DFT results

According to optB88-vdW on rev-vdW-DF2 geometries, an ordered monolayer of the sulfonic acid C18H38O3S (R-SO3H → RSO3* + ½ H2, R = octadecyl) on clean copper (111) surface (5.21 molecules per nm², 2 per cell) (remark: not checked against measurements; noisy by about 0.05 eV) has a bare-surface work function Φ0 of 5.10 eV.